Within transition-state theory on optB88-vdW//r²SCAN+rVV10, bis(acetylacetonato)dioxomolybdenum adsorbed on a full inhibitor layer of aniline (bound by aniline → C6H6N* + ½ H2; 2.7 per nm²) on bare W(110) (1.48 nm² cell, gas at 10 Pa) (remark: not checked against measurements; with estimated vibrations) is found to have a log10 θ_mol,eq (fractional, non-reactive) at 250 °C of 0.0.

Within transition-state theory on HSE06-D3(BJ)//r²SCAN+rVV10, bis(N,N'-diisopropylacetamidinato)cobalt adsorbed on a full inhibitor layer of (dimethylamino)trimethylsilane (bound by SiMe3(NMe2) + H* → SiC3H9* + C2H7N; 2.8 per nm²), less one molecule per cell, on amorphous SiO2 with 4.1×10¹⁴ OH/cm² (10 Pa gas pressure, 1.45 nm² cell) (remark: not checked against measurements; one patch of a glass that a learned potential made; the slab has a lower form; with estimated vibrations) is found to have a log10 θ_mol,eq (fractional, non-reactive) at 250 °C of -8.8.

Within transition-state theory on rev-vdW-DF2//r²SCAN+rVV10, bis(ethylcyclopentadienyl)ruthenium adsorbed on a full inhibitor layer of aniline (bound by aniline → C6H6N* + ½ H2; 3.3 per nm²) on bare Ru(10-10) (0.92 nm² cell, gas at 10 Pa) (remark: not checked against measurements; crowded by its periodic images; its electronic state is in doubt; r2SCAN+rVV10's magnetism here may be an artefact; with estimated vibrations) is found to have a log10 θ_mol,eq (fractional, non-reactive) at 250 °C of -6.4.

MoCl5 adsorbed on a full inhibitor layer of trimethoxy(propyl)silane (bound by Si(nPr)(OMe)3 + H* → SiC5H13O2* + CH4O; 2.0 per nm²) on a-WO3 surface (4.1 OH nm⁻²) representing the native oxide of tungsten (10 Pa gas pressure, 1.46 nm² cell) was studied in transition-state theory on optB88-vdW//r²SCAN+rVV10 (remark: not checked against measurements; one patch of a glass that a learned potential made; with estimated vibrations), where its log10 θ_mol,eq (fractional, non-reactive) at 400 °C equals -8.1.

Within transition-state theory on rev-vdW-DF2//r²SCAN+rVV10, MoCl5 adsorbed on a full inhibitor layer of p-toluidine (bound by toluidine → C7H8N* + ½ H2; 5.6 per nm²), less one molecule per cell, on clean (100)-oriented TiN surface (10 Pa gas pressure, 1.78 nm² cell) (remark: not checked against measurements; each molecule is taken to wait as the bound ion; the adsorbed precursor is ionized, so this holds only at about one per cell; with estimated vibrations) is found to have a log10 θ_mol,eq (fractional, non-reactive) at 400 °C of -5.6.

MoF6 adsorbed on surface-hydroxylated (-111)-oriented monoclinic HfO2 carrying 2.3 terminally bound and 2.3 bridged OH per nm² (10 Pa gas pressure, 1.31 nm² cell) was studied in transition-state theory on HSE06-D3(BJ)//r²SCAN+rVV10 (remark: not checked against measurements; includes a rearrangement of the surface; the adsorbed molecule has a nearly broken bond; the reference surface relaxed to a lower form), where its log10 θ_mol,eq (fractional, non-reactive) at 250 °C equals 0.0.

Within transition-state theory on rev-vdW-DF2//r²SCAN+rVV10, bis(cyclopentadienyl)dimethylhafnium adsorbed on a full inhibitor layer of aniline (bound by aniline → C6H6N* + ½ H2; 5.4 per nm²), less one molecule per cell, on clean copper (111) surface (10 Pa gas pressure, 1.48 nm² cell) (remark: not checked against measurements; with estimated vibrations) is found to have a log10 θ_mol,eq (fractional, non-reactive) at 250 °C of -9.9.

Tricarbonyl(2,3-dimethylbutadiene)ruthenium adsorbed on clean NiSi(010) facet (space group No. 62 in the Pnma setting, shortest lattice vector b) (10 Pa gas pressure, 1.13 nm² cell) was studied in transition-state theory on optB88-vdW//r²SCAN+rVV10 (remark: not checked against measurements; a lower, reacted state exists; includes a rearrangement of the surface; the slab has a lower form), where its log10 θ_mol,eq (fractional, non-reactive) at 250 °C equals -0.4.